compound, symmetry, theory, calculated electronic band gap [eV]
PbWO3, Pm-3m, DFT-PBEsol, 0.00
tetragonal Bi2Mg2NaK, "P4mm, no. 99", r2SCANh, 1.11